{"compound": "tetragonal In6ZnK", "space_group": "P4/mmm", "method": "r2SCAN", "interband ε2 at 0.5 eV": 105, "interband ε2 at 0.75 eV": 74, "interband ε2 at 1 eV": 45, "interband ε2 at 1.25 eV": 37, "interband ε2 at 1.5 eV": 30, "interband ε2 at 2 eV": 19}
{"compound": "orthorhombic Ga2Ag5Ca", "space_group": "Immm", "method": "r2SCAN", "interband ε2 at 3 eV": 4.9, "interband ε2 at 5 eV": 5.3}
{"compound": "C15b Laves phase SnCu4Mg", "method": "r2SCAN", "interband ε2 at 0.5 eV": 0.03, "interband ε2 at 0.75 eV": 12, "interband ε2 at 1 eV": 37, "interband ε2 at 1.25 eV": 40, "interband ε2 at 1.5 eV": 78, "interband ε2 at 2 eV": 33}
{"compound": "monoclinic Sc6CSe3S2", "space_group": "C2/m", "method": "r2SCAN", "interband ε2 at 0.5 eV": 18, "interband ε2 at 0.75 eV": 9.5, "interband ε2 at 1 eV": 11, "interband ε2 at 1.25 eV": 7.9, "interband ε2 at 1.5 eV": 8.7, "interband ε2 at 2 eV": 4.9}
{"compound": "PdAuTe4", "space_group": "C2/m", "method": "r2SCAN+rVV10", "interband ε2 at 0.5 eV": 102, "interband ε2 at 0.75 eV": 99, "interband ε2 at 1 eV": 65, "interband ε2 at 1.25 eV": 45, "interband ε2 at 1.5 eV": 35, "interband ε2 at 2 eV": 17}
{"compound": "tetragonal IrRhLa2As2O2", "space_group": "P-4m2", "method": "r2SCAN", "interband ε2 at 3 eV": 7.8, "interband ε2 at 5 eV": 6.9}
{"compound": "hexagonal InCoZr", "space_group": "P-62m", "method": "r2SCAN", "interband ε2 at 0.5 eV": 32, "interband ε2 at 0.75 eV": 21, "interband ε2 at 1 eV": 20, "interband ε2 at 1.25 eV": 26, "interband ε2 at 1.5 eV": 26, "interband ε2 at 2 eV": 27}
{"compound": "orthorhombic PtPd4Sc", "space_group": "Cmmm", "method": "r2SCAN", "interband ε2 at 0.5 eV": 61, "interband ε2 at 0.75 eV": 51, "interband ε2 at 1 eV": 43, "interband ε2 at 1.25 eV": 37, "interband ε2 at 1.5 eV": 31, "interband ε2 at 2 eV": 20}
{"compound": "Fe2Ir", "space_group": "Cmcm", "method": "r2SCAN", "interband ε2 at 0.5 eV": 56, "interband ε2 at 0.75 eV": 38, "interband ε2 at 1 eV": 30, "interband ε2 at 1.25 eV": 25, "interband ε2 at 1.5 eV": 25, "interband ε2 at 2 eV": 21}
{"compound": "orthorhombic PtCaBaSi3", "space_group": "Fmmm", "method": "r2SCAN", "interband ε2 at 3 eV": 11, "interband ε2 at 5 eV": 6.2}
{"compound": "NbVPd2", "space_group": "P4/mmm", "method": "r2SCAN", "interband ε2 at 3 eV": 17, "interband ε2 at 5 eV": 10}
{"compound": "Mg6PtCu5", "space_group": "Cmmm", "method": "r2SCAN", "interband ε2 at 0.5 eV": 70, "interband ε2 at 0.75 eV": 33, "interband ε2 at 1 eV": 26, "interband ε2 at 1.25 eV": 16, "interband ε2 at 1.5 eV": 16, "interband ε2 at 2 eV": 14}
{"compound": "PtAu2Zn6", "space_group": "Fmmm", "method": "r2SCAN", "interband ε2 at 3 eV": 13, "interband ε2 at 5 eV": 5.6}
{"compound": "triclinic MoTa2Ti4", "space_group": "P-1", "method": "r2SCAN", "interband ε2 at 3 eV": 17, "interband ε2 at 5 eV": 13}
{"compound": "tetragonal La2SrB18", "space_group": "P4/mmm", "method": "r2SCAN", "interband ε2 at 0.5 eV": 4.3, "interband ε2 at 0.75 eV": 17, "interband ε2 at 1 eV": 4.3, "interband ε2 at 1.25 eV": 1.9, "interband ε2 at 1.5 eV": 0.95, "interband ε2 at 2 eV": 0.99}
{"compound": "monoclinic Ni2B", "space_group": "C2/m", "method": "r2SCAN", "interband ε2 at 3 eV": 12, "interband ε2 at 5 eV": 7.7}
{"compound": "tetragonal Bi2InZr", "space_group": "P4/mmm", "method": "r2SCAN+rVV10", "interband ε2 at 3 eV": 15, "interband ε2 at 5 eV": 9.6}
{"compound": "orthorhombic InAgCa", "space_group": "Imm2", "method": "r2SCAN", "interband ε2 at 0.5 eV": 28, "interband ε2 at 0.75 eV": 22, "interband ε2 at 1 eV": 20, "interband ε2 at 1.25 eV": 37, "interband ε2 at 1.5 eV": 30, "interband ε2 at 2 eV": 18}
{"compound": "L12 NbCo3", "space_group": "Pm-3m", "method": "r2SCAN", "interband ε2 at 0.5 eV": 23, "interband ε2 at 0.75 eV": 15, "interband ε2 at 1 eV": 19, "interband ε2 at 1.25 eV": 28, "interband ε2 at 1.5 eV": 38, "interband ε2 at 2 eV": 53}
{"compound": "monoclinic Sc6BSe5", "space_group": "C2/m", "method": "r2SCAN", "interband ε2 at 0.5 eV": 13, "interband ε2 at 0.75 eV": 5.6, "interband ε2 at 1 eV": 8.2, "interband ε2 at 1.25 eV": 4.3, "interband ε2 at 1.5 eV": 3.4, "interband ε2 at 2 eV": 7.9}
{"compound": "tetragonal Mo5V4Ta", "space_group": "P4/mmm", "method": "r2SCAN", "interband ε2 at 3 eV": 23, "interband ε2 at 5 eV": 15}
{"compound": "LaNiRhGa2", "space_group": "P4/nmm", "method": "r2SCAN", "interband ε2 at 0.5 eV": 70, "interband ε2 at 0.75 eV": 51, "interband ε2 at 1 eV": 31, "interband ε2 at 1.25 eV": 23, "interband ε2 at 1.5 eV": 21, "interband ε2 at 2 eV": 19}
{"compound": "Y3Rh8Bi", "space_group": "R3m", "method": "r2SCAN", "interband ε2 at 3 eV": 17, "interband ε2 at 5 eV": 8.1}
{"compound": "tetragonal Pt2Ni3", "space_group": "I4/mmm", "method": "r2SCAN", "interband ε2 at 0.5 eV": 87, "interband ε2 at 0.75 eV": 51, "interband ε2 at 1 eV": 44, "interband ε2 at 1.25 eV": 37, "interband ε2 at 1.5 eV": 30, "interband ε2 at 2 eV": 19}
{"compound": "La2SnSi2", "space_group": "Cmmm", "method": "r2SCAN", "interband ε2 at 3 eV": 14, "interband ε2 at 5 eV": 8.1}
{"compound": "MgZr3Ti", "space_group": "C2/m", "method": "r2SCAN", "interband ε2 at 3 eV": 15, "interband ε2 at 5 eV": 6.2}
{"compound": "tetragonal Al2Rh2Mg", "space_group": "P4/mbm", "method": "r2SCAN", "interband ε2 at 0.5 eV": 66, "interband ε2 at 0.75 eV": 34, "interband ε2 at 1 eV": 21, "interband ε2 at 1.25 eV": 16, "interband ε2 at 1.5 eV": 16, "interband ε2 at 2 eV": 12}
{"compound": "trigonal Pt2Rh7", "space_group": "P-31m", "method": "r2SCAN", "interband ε2 at 3 eV": 15, "interband ε2 at 5 eV": 4.0}
{"compound": "tetragonal IrRh2Ta", "space_group": "P4/mmm", "method": "r2SCAN", "interband ε2 at 3 eV": 37, "interband ε2 at 5 eV": 12}
{"compound": "orthorhombic Sc4CaSb5", "space_group": "Immm", "method": "r2SCAN+rVV10", "interband ε2 at 0.5 eV": 25, "interband ε2 at 0.75 eV": 14, "interband ε2 at 1 eV": 17, "interband ε2 at 1.25 eV": 17, "interband ε2 at 1.5 eV": 13, "interband ε2 at 2 eV": 12}
{"compound": "orthorhombic Al3PtMg", "space_group": "Pnma", "method": "r2SCAN", "interband ε2 at 0.5 eV": 68, "interband ε2 at 0.75 eV": 73, "interband ε2 at 1 eV": 69, "interband ε2 at 1.25 eV": 44, "interband ε2 at 1.5 eV": 34, "interband ε2 at 2 eV": 26}
{"compound": "tetragonal ZnPt5Sc4", "space_group": "P4/mmm", "method": "r2SCAN", "interband ε2 at 0.5 eV": 44, "interband ε2 at 0.75 eV": 34, "interband ε2 at 1 eV": 21, "interband ε2 at 1.25 eV": 13, "interband ε2 at 1.5 eV": 11, "interband ε2 at 2 eV": 8.3}